Calculated properties

When Sc2Zr (space group Cmcm) is calculated with r²SCAN, the volume is 24 Å³ per atom.

When NbF5 (space group Pnma) is calculated with r2SCAN+rVV10 shifted to the HSE06 gap, the a-axis refractive index at 589 nm is 1.57, the refractive index at 589 nm for light polarized along b is 1.56 and the n (E ∥ c, λ = 589 nm) is 1.58.

We ran r²SCAN on Zn₂ZrGe₂ (space group Cmcm, #63) and found that its heat of formation is -0.3 eV/atom.

When ScSbSe3 (space group R3m) is calculated with r2SCAN+rVV10, the energy spacing of the two uppermost valence bands is 0.82 eV.